1. As2Cs4Mg in R-3m: WC volume per atom 45 Å³/atom